DFT results

compound, space group, case, method, vacuum work function [eV], experiment
YMgAg(11-21) surface, "P-62m, No. 189", terminated by 2 Ag over 2 Y, r²SCAN, 3.46, -
Cu₃Al(112) surface, "I4/mmm, No. 139", terminated by Cu₃Al over Cu₃Al, r²SCAN, 4.88, -
Y₁₂Ni₆Pb(100) surface, "Im-3, No. 204", terminated by 4 Y over Ni, r²SCAN, 3.11, -
PdAuSe₄(001) surface, "P2/m, No. 10", terminated by Se over Pd, r²SCAN, 5.21, -
YAg2, I4/mmm, "(101) surface, ending in Ag over Y", r²SCAN, 4.10, -
Ba₂Ca₃Mg₂(001) surface, "Cmmm, No. 65", terminated by Ba₂Ca₂ over CaMg₂, r²SCAN, 2.69, -
ScNiSi₃(010) surface, "Cmmm, No. 65", terminated by 2 Si over Ni, r²SCAN, 5.43, -
Cu10Hg3Zn2Sn5S20, C2, "(20-1) surface, ending in S (out of CuS2) over Zn, S, Cu, S, Sn, CuS2, Hg, CuS2, Sn, S, Cu, S, Zn, CuS2 and Sn", r²SCAN, 5.67, -
inverse Heusler Fe₂NiSi(111) surface, -, terminated by half a plane of Ni over Fe, r²SCAN, 4.30, -
Gd3Ir, Pnma, "(001) surface, ending in 2 Gd over Gd", r²SCAN, 2.80, -
Y₃Mg₃PtZn₂(11-20) surface, "P-62m, No. 189", terminated by half a plane of Mg over 2 Y, r²SCAN, 2.97, -
BaAu5, P6/mmm, "(11-21) surface, ending in Au over BaAu4", r²SCAN, 3.81, -
half-Heusler MnRhSb(110) surface, -, terminated by MnRhSb over MnRhSb, r²SCAN, 4.41, -
CsCl-type YbTl(100) surface, -, terminated by Yb over Tl, r²SCAN, 2.83, -
Y₃ZrZn₄(100) surface, "P4/mmm, No. 123", terminated by Y₃Zr over 4 Zn, r²SCAN, 3.37, -
C14 TaCo2, P63/mmc, "(10-11) surface, ending in half a plane of Ta over TaCo", r²SCAN, 4.42, -
Y₆Pt₁₃Al₄(100) surface, "Im-3m, No. 229", terminated by Y₄Pt₅ over 4 Pt, r²SCAN, 3.55, -
YZn5, P6/mmm, "(10-11) surface, ending in half a plane of Zn over Zn and YZn2", r²SCAN, 4.29, -
Mn3Pt, I4/mmm, "(101) surface, ending in Mn over Mn and Pt", r²SCAN, 3.68, -
Hf₅TiN₆(001) surface, "C2/m, No. 12", terminated by half a plane of Hf₂Ti over 3 N, r²SCAN, 4.05, -
CaCu5-type LaNi5, P6/mmm, "(10-10) surface, ending in Ni over 2 Ni", r²SCAN, 4.91, "LaNi5 (phase not stated): work function = 3.47 eV (1200 to 1450 K, thermionic, at maximum emission current, thermionic emission)"
B2 RuAl, Pm-3m, "(111) surface, ending in Al over Ru", r²SCAN, 4.53, -
Hf₃ZrGa₂(001) surface, "Fmm2, No. 42", terminated by Zr over 2 Ga, r²SCAN, 3.27, -
Co₈Pt₃(31-2) surface, "C2/m, No. 12", terminated by Co₈Pt₃ over Co₈Pt₃, r²SCAN, 5.02, -